Relaxed structures from a DFT study of Be on Ga's site next to Te on As's site in InGaAs2 (P-4m2); In and Ga in alternate (001) planes (the real alloy is mostly random)

They can include metastable forms, forms that only their symmetry keeps from distorting, and reference structures, such as a clean host or a free molecule. Many lattices were held, and may come from another functional. Learned potentials proposed many of the starting structures, and made any amorphous part.

A supercell with the defect (107 As, 1 Be, 53 Ga, 54 In and 1 Te atoms), relaxed in r2SCAN:
216
Lattice="12.459 -12.459 0 12.459 12.459 0 0 0 17.7673" pbc="T T T"
In 8.294 -8.287 0.006
In 16.613 -4.158 0.006
In 4.154 -4.139 0.007
In 8.306 -4.139 -0.001
In 12.463 -4.137 0.007
In 8.304 0.009 0.002
In 12.458 0.006 0.002
In 16.608 -0.001 0.003
In 20.753 -0.013 0.006
In 8.305 4.151 0.002
In 12.458 4.154 0.002
In 16.607 4.161 0.003
In 8.306 8.299 -0.002
In 12.463 8.297 0.007
In 4.166 0.049 0.057
In 4.165 4.111 0.057
As 8.299 -6.217 1.61
As 12.469 -6.211 1.629
As 16.618 -6.232 1.611
As 4.158 -2.066 1.612
As 8.307 -2.069 1.61
As 12.46 -2.067 1.613
As 16.611 -2.078 1.61
As 20.757 -2.083 1.609
As 8.296 2.08 1.613
As 12.452 2.08 1.611
As 16.598 2.08 1.607
As 20.726 2.079 1.598
As 8.307 6.229 1.61
As 12.46 6.227 1.613
As 16.611 6.238 1.609
As 12.47 10.37 1.628
Te 12.559 -10.379 1.665
As 4.073 2.081 1.704
Ga 6.201 2.074 2.947
Ga 14.56 -6.299 2.992
Ga 10.372 -6.231 2.957
Ga 6.231 -2.07 2.968
Ga 10.381 -2.078 2.963
Ga 14.537 -2.096 2.966
Ga 18.682 -2.083 2.968
Ga 22.832 -2.079 2.955
Ga 2.1 -2.013 2.994
Ga 10.372 2.074 2.962
Ga 14.526 2.074 2.965
Ga 18.661 2.074 2.971
Ga 6.231 6.218 2.967
Ga 10.381 6.227 2.963
Ga 14.537 6.245 2.967
Ga 18.682 6.232 2.969
Be 2.248 2.07 3.061
Ga 22.693 2.075 3.069
As 14.557 -8.431 4.241
As 2.098 0.119 4.245
As 10.384 -8.288 4.347
As 6.229 -4.151 4.318
As 10.387 -4.157 4.317
As 14.537 -4.184 4.309
As 18.688 -4.158 4.318
As 6.228 0.004 4.32
As 10.382 -0.001 4.317
As 14.535 -0.009 4.315
As 18.686 -0.003 4.32
As 22.843 -0.02 4.346
As 6.228 4.147 4.32
As 10.382 4.152 4.317
As 14.534 4.16 4.315
As 18.687 4.153 4.32
As 10.386 8.308 4.316
As 14.537 8.334 4.311
In 8.295 -8.295 5.942
In 12.527 -8.323 5.892
In 16.581 -8.309 5.896
In 12.468 -4.159 5.922
In 16.608 -4.159 5.924
In 4.149 -4.142 5.924
In 8.307 -4.147 5.921
In 0.066 0.022 5.893
In 4.123 0.007 5.897
In 8.302 0.005 5.922
In 12.458 0.001 5.923
In 16.607 0 5.927
In 20.754 -0.005 5.941
In 8.302 4.155 5.921
In 12.459 4.158 5.923
In 16.607 4.159 5.927
In 8.307 8.306 5.921
In 12.467 8.318 5.922
As 12.465 -10.379 7.526
As 8.306 -6.217 7.537
As 12.466 -6.247 7.513
As 16.611 -6.241 7.521
As 4.152 -2.061 7.522
As 8.308 -2.071 7.531
As 12.46 -2.078 7.527
As 16.611 -2.079 7.53
As 20.764 -2.082 7.537
As 4.158 2.08 7.52
As 8.307 2.08 7.531
As 12.459 2.079 7.53
As 16.611 2.079 7.531
As 20.765 2.079 7.536
As 8.308 6.231 7.53
As 12.46 6.238 7.528
As 16.611 6.238 7.53
As 12.466 10.405 7.514
Ga 10.391 -10.385 8.878
Ga 6.227 -6.227 8.885
Ga 10.393 -6.238 8.875
Ga 14.538 -6.234 8.875
Ga 2.079 -2.077 8.876
Ga 6.226 -2.072 8.876
Ga 10.385 -2.081 8.882
Ga 14.534 -2.081 8.883
Ga 18.686 -2.084 8.885
Ga 2.085 2.074 8.875
Ga 6.226 2.074 8.877
Ga 10.382 2.074 8.883
Ga 14.534 2.074 8.884
Ga 18.686 2.074 8.886
Ga 6.226 6.221 8.875
Ga 10.384 6.229 8.882
Ga 14.535 6.229 8.883
Ga 10.393 10.386 8.875
As 10.385 -8.308 10.235
As 14.54 -8.308 10.233
As 10.387 -4.16 10.233
As 14.535 -4.158 10.234
As 18.688 -4.161 10.232
As 6.228 -4.149 10.233
As 2.081 -0.001 10.234
As 6.233 0 10.236
As 10.384 -0.003 10.237
As 14.535 -0.003 10.237
As 18.686 -0.003 10.237
As 22.844 0 10.234
As 6.233 4.15 10.235
As 10.384 4.153 10.237
As 14.535 4.152 10.237
As 18.686 4.153 10.237
As 10.387 8.309 10.233
As 14.535 8.307 10.234
In 8.307 -8.3 11.838
In 12.465 -8.298 11.837
In 4.154 -4.152 11.838
In 12.461 -4.15 11.843
In 8.306 -4.141 11.837
In 16.614 -4.149 11.838
In 0.005 -0.003 11.836
In 4.156 0.004 11.84
In 8.307 0.004 11.845
In 12.459 0.002 11.845
In 16.611 0.002 11.845
In 20.766 0 11.838
In 4.156 4.154 11.839
In 8.307 4.155 11.845
In 12.459 4.156 11.845
In 16.611 4.157 11.845
In 8.306 8.3 11.836
In 12.461 8.308 11.843
As 12.462 -10.38 13.442
As 8.3 -6.221 13.444
As 16.621 -6.224 13.444
As 4.162 -2.076 13.445
As 20.759 -2.08 13.443
As 20.762 2.08 13.446
As 12.463 -6.228 13.454
As 8.304 -2.071 13.456
As 12.459 -2.075 13.453
As 16.611 -2.075 13.452
As 4.158 2.08 13.451
As 8.305 2.079 13.455
As 12.46 2.079 13.453
As 16.612 2.079 13.453
As 8.305 6.23 13.456
As 12.459 6.233 13.453
As 16.611 6.234 13.453
As 12.464 10.386 13.454
Ga 10.386 -10.385 14.785
Ga 6.228 -6.226 14.805
Ga 10.376 -6.219 14.792
Ga 14.55 -6.225 14.796
Ga 2.091 -2.086 14.797
Ga 6.228 -2.071 14.815
Ga 10.383 -2.077 14.806
Ga 14.535 -2.08 14.807
Ga 18.687 -2.084 14.805
Ga 2.076 2.074 14.795
Ga 6.232 2.074 14.815
Ga 10.383 2.074 14.806
Ga 14.535 2.074 14.806
Ga 18.688 2.074 14.806
Ga 6.227 6.22 14.814
Ga 10.383 6.225 14.806
Ga 14.535 6.228 14.807
Ga 10.377 10.367 14.791
As 10.355 -8.306 16.141
As 14.584 -8.304 16.147
As 2.125 -0.005 16.149
As 22.815 -0.005 16.14
As 6.228 -4.151 16.162
As 10.386 -4.154 16.163
As 14.538 -4.155 16.163
As 18.687 -4.157 16.161
As 6.218 0.005 16.175
As 10.382 -0.001 16.162
As 14.534 -0.002 16.16
As 18.684 -0.003 16.159
As 6.218 4.146 16.175
As 10.382 4.151 16.162
As 14.534 4.152 16.16
As 18.685 4.153 16.159
As 10.386 8.304 16.162
As 14.538 8.306 16.163
In 12.469 -8.163 17.661
In 12.468 12.325 17.663

A supercell with the defect (107 As, 54 Ga, 54 In and 1 Te atoms, charge +1), relaxed in r2SCAN:
216
Lattice="12.459 -12.459 0 12.459 12.459 0 0 0 17.7673" pbc="T T T"
In 8.288 -8.283 0.003
In 16.63 -8.284 0.003
In 4.171 -0.016 0.003
In 20.747 -0.016 0.003
Te 12.459 -10.378 1.594
As 8.295 -6.216 1.608
As 12.459 -6.198 1.624
As 16.623 -6.216 1.609
As 4.164 -2.084 1.608
As 8.309 -2.071 1.61
As 12.459 -2.061 1.613
As 16.609 -2.071 1.61
As 20.754 -2.084 1.608
As 4.212 2.08 1.595
As 8.327 2.08 1.604
As 12.459 2.08 1.61
As 16.591 2.08 1.604
As 20.705 2.08 1.595
As 8.309 6.231 1.609
As 12.459 6.22 1.612
As 16.609 6.231 1.609
As 12.459 10.358 1.621
Ga 10.362 -6.219 2.957
Ga 14.555 -6.22 2.957
Ga 2.096 -2.088 2.956
Ga 6.24 -2.079 2.967
Ga 10.382 -2.074 2.963
Ga 14.535 -2.074 2.963
Ga 18.678 -2.08 2.967
Ga 22.822 -2.088 2.956
Ga 6.273 2.075 2.972
Ga 10.392 2.075 2.965
Ga 14.526 2.075 2.965
Ga 18.645 2.075 2.971
Ga 6.24 6.229 2.967
Ga 10.383 6.224 2.962
Ga 14.535 6.224 2.962
Ga 18.678 6.229 2.967
Ga 2.281 2.076 3.091
Ga 22.636 2.076 3.091
As 10.367 -8.281 4.344
As 14.551 -8.282 4.344
As 6.23 -4.154 4.318
As 10.382 -4.152 4.317
As 14.535 -4.152 4.317
As 18.688 -4.154 4.318
As 2.092 -0.024 4.343
As 6.239 -0.002 4.319
As 10.385 0 4.317
As 14.532 0 4.317
As 18.679 -0.002 4.319
As 22.826 -0.025 4.343
As 6.239 4.153 4.32
As 10.385 4.152 4.317
As 14.533 4.152 4.317
As 18.679 4.153 4.319
As 10.382 8.304 4.314
As 14.535 8.304 4.315
In 12.459 -12.445 5.942
In 12.459 -8.312 5.944
In 4.154 -4.152 5.925
In 8.305 -4.146 5.926
In 12.459 -4.147 5.925
In 16.613 -4.146 5.926
In 4.179 -0.007 5.948
In 8.315 0.004 5.93
In 12.459 0.004 5.927
In 16.603 0.004 5.93
In 20.738 -0.007 5.948
In 4.179 4.167 5.948
In 8.315 4.157 5.93
In 12.459 4.156 5.926
In 16.604 4.157 5.929
In 20.739 4.167 5.948
In 8.306 8.307 5.925
In 12.459 8.308 5.923
As 12.459 -10.38 7.548
As 8.302 -6.216 7.541
As 12.459 -6.223 7.532
As 16.616 -6.216 7.541
As 4.157 -2.084 7.54
As 8.309 -2.073 7.534
As 12.459 -2.073 7.532
As 16.609 -2.073 7.534
As 20.761 -2.084 7.54
As 4.159 2.08 7.538
As 8.31 2.081 7.534
As 12.459 2.08 7.533
As 16.609 2.08 7.534
As 20.759 2.08 7.537
As 8.309 6.234 7.533
As 12.459 6.233 7.532
As 16.609 6.234 7.533
As 12.459 10.385 7.531
Ga 10.382 -6.229 8.886
Ga 14.536 -6.229 8.886
Ga 6.235 -2.08 8.887
Ga 10.384 -2.077 8.885
Ga 14.533 -2.078 8.885
Ga 18.683 -2.08 8.887
Ga 2.084 2.075 8.892
Ga 6.237 2.075 8.888
Ga 10.385 2.075 8.886
Ga 14.533 2.075 8.885
Ga 18.68 2.075 8.888
Ga 22.833 2.075 8.892
Ga 6.235 6.229 8.887
Ga 10.385 6.227 8.884
Ga 14.533 6.227 8.884
Ga 18.683 6.229 8.887
Ga 10.382 10.379 8.885
Ga 14.536 10.379 8.885
As 10.379 -8.305 10.236
As 14.538 -8.305 10.236
As 6.229 -4.154 10.234
As 10.384 -4.153 10.236
As 14.533 -4.153 10.236
As 18.689 -4.154 10.235
As 2.079 -0.003 10.236
As 6.235 -0.002 10.237
As 10.384 -0.001 10.236
As 14.533 -0.001 10.236
As 18.683 -0.002 10.237
As 22.839 -0.003 10.236
As 6.235 4.153 10.237
As 10.384 4.152 10.236
As 14.533 4.152 10.236
As 18.683 4.153 10.237
As 10.384 8.304 10.235
As 14.534 8.304 10.235
In 8.301 -8.3 11.839
In 12.459 -8.294 11.837
In 8.304 -4.142 11.838
In 12.459 -4.144 11.843
In 16.613 -4.143 11.838
In 4.158 0 11.839
In 8.309 0.004 11.845
In 12.459 0.005 11.844
In 16.608 0.004 11.845
In 20.76 0 11.839
In 4.158 4.159 11.84
In 8.31 4.155 11.845
In 12.459 4.155 11.843
In 16.608 4.155 11.845
In 8.306 8.302 11.837
In 12.459 8.303 11.841
In 16.612 8.302 11.837
In 12.459 12.454 11.836
As 12.459 -10.38 13.438
As 8.295 -6.22 13.442
As 16.622 -6.22 13.442
As 4.163 -2.08 13.441
As 20.754 -2.08 13.441
As 4.159 2.08 13.446
As 20.759 2.08 13.446
As 12.459 10.382 13.449
As 12.459 -6.223 13.451
As 8.309 -2.072 13.453
As 12.459 -2.071 13.453
As 16.609 -2.072 13.453
As 8.307 2.08 13.454
As 12.459 2.08 13.453
As 16.611 2.08 13.454
As 8.309 6.232 13.452
As 12.459 6.232 13.453
As 16.609 6.232 13.452
Ga 10.383 -10.385 14.779
Ga 10.369 -6.212 14.783
Ga 14.548 -6.212 14.783
Ga 6.234 -2.081 14.802
Ga 10.384 -2.075 14.803
Ga 14.534 -2.075 14.803
Ga 18.684 -2.081 14.802
Ga 2.075 2.074 14.779
Ga 6.233 2.074 14.804
Ga 10.384 2.074 14.804
Ga 14.534 2.074 14.803
Ga 18.685 2.074 14.804
Ga 6.234 6.229 14.802
Ga 10.384 6.223 14.802
Ga 14.534 6.223 14.802
Ga 18.683 6.229 14.802
Ga 10.37 10.36 14.783
Ga 14.548 10.36 14.783
As 10.34 -8.3 16.126
As 14.578 -8.3 16.126
As 2.118 -0.009 16.126
As 22.8 -0.009 16.126
As 6.229 -4.154 16.156
As 10.382 -4.151 16.157
As 14.536 -4.151 16.157
As 18.688 -4.154 16.156
As 6.236 -0.002 16.156
As 10.384 0 16.156
As 14.534 0 16.156
As 18.682 -0.002 16.156
As 6.237 4.152 16.156
As 10.384 4.151 16.156
As 14.533 4.151 16.156
As 18.681 4.152 16.156
As 10.382 8.301 16.157
As 14.536 8.301 16.157
In 12.459 -8.115 17.623
In 12.459 12.28 17.626
In 8.305 -4.14 17.761
In 12.459 -4.122 17.765
In 16.613 -4.14 17.762
In 8.312 0.003 17.765
In 12.459 0.01 17.764
In 16.606 0.003 17.765
In 8.313 4.157 17.765
In 12.459 4.15 17.764
In 16.605 4.157 17.765
In 8.305 8.3 17.761
In 12.459 8.281 17.764
In 16.613 8.3 17.761
